Calculated properties

Within DD-r2SCANH with spin-orbit coupling, Sc2Hf3Ir3Cu2Sn2Sb3 (R3m, No. 160) is found to have a calculated bandgap energy of 0.87 eV.